1. 10H-ZnS (P6₃mc, No. 186), electrons: HSE06 + spin-orbit coupling S (900 K, doping 1e+18 cm⁻³) -432 uV/K, S (900 K, doping 1e+19 cm⁻³) -240 uV/K, S (900 K, doping 1e+20 cm⁻³) -87 uV/K
2. trigonal LiYMo₃O₈ (lithium yttrium molybdenum oxide) (P3m1, No. 156): r²SCAN+U 1D u_rms(Li) at 298 K 0.103 angstrom, 1D u_rms(Y) at 298 K 0.076 angstrom, 1D u_rms(Mo) at 298 K 0.070 angstrom, 1D u_rms(O) at 298 K 0.081 angstrom
3. Sc2FeCuC (P4/mmm): DFT (r2SCAN) Weiss temperature θ_W 100 K, magnon bandwidth 413 meV
4. ZnInGaO4 (R3m), Cr on Zn's site: r²SCAN with HSE06 band edges E(+3/+2) - E_VBM 0.71 eV, E_CBM - E(+3/+2) 2.29 eV, E(+2/+1) - E_VBM 2.31 eV, E_CBM - E(+2/+1) 0.69 eV
5. In2SnO5 (Cmcm), Cl on O's site, site 8f at 0 0.05 0.12, in the growth that favours it most: r²SCAN with HSE06 band edges (remark: further charges may be stable) defect formation energy at mid-gap -0.31 eV
6. tetragonal Ba₄Bi₂O (barium bismuth oxide) (I4mm, No. 107), Bi vacancy, Wyckoff position 2a (0, 0, 0.53): r²SCAN+rVV10 with HSE06 band edges E_ZPL (hole capture, initial charge +1) 0.70 eV
7. double perovskite Ba₂YRuO₆: r²SCAN + spin-orbit coupling orbital contribution to the Ru magnetic moment with spins oriented along the c axis -0.015 μ_B, μ_orb of Ru (spins ∥ a) -0.014 μ_B
8. 3C-SiC, Ba-for-Si substitution: hybrid DFT (HSE06) E_ZPL (hole capture, initial charge 0) 1.31 eV, reorganization energy for hole capture by the q = 0 defect 0.45 eV, avg. phonon energy (h⁺ capture at q = 0) 73 meV, lower bound on the electron–phonon coupling strength (Huang–Rhys S) for hole capture at defect charge 0 6.1, classical hole capture barrier (q = 0) 0.42 eV, PL band maximum ħω_max for radiative capture of a VBM hole in charge state 0 0.86 eV
9. rhombohedral Y₃ScO₆ (yttrium scandium oxide) (R3̄, No. 148), antisite Sc on the Y sublattice, growth conditions giving the lowest defect formation energy: r²SCAN with HSE06 band edges (remark: further charges may be stable) ΔE_f(q = +2) with the Fermi energy at the VBM -0.70 eV, ΔE_f(q = +1) with the Fermi energy at the VBM -0.38 eV, ΔE_f(q = 0) with the Fermi energy at the VBM 0.32 eV
10. orthorhombic CsRuOsO₆ (cesium ruthenium osmium oxide) (Imma, No. 74): DFT (r2SCAN) EFG V_zz (Os) -15.7 ×10²¹ V/m², electric field gradient asymmetry η at the osmium nucleus 0.84, Os quadrupolar coupling magnitude 327 MHz, maximum osmium nuclear quadrupole resonance (NQR) frequency 182 MHz
11. inverse spinel MgGa₂O₄ (Imma, No. 74), holes: HSE06 + spin-orbit coupling S (300 K, doping 1e+18 cm⁻³) 670 uV/K, S (300 K, doping 1e+19 cm⁻³) 472 uV/K, S (300 K, doping 1e+20 cm⁻³) 280 uV/K, S (300 K, doping 1e+21 cm⁻³) 130 uV/K
12. orthorhombic Zr₆Rh₅Ir intermetallic (Immm, No. 71): DFT (r2SCAN) EFG V_zz (Ir) 2.03 ×10²¹ V/m², electric field gradient asymmetry η at the iridium nucleus 0.32, Ir quadrupolar coupling magnitude 40.0 MHz, maximum iridium nuclear quadrupole resonance (NQR) frequency 20.4 MHz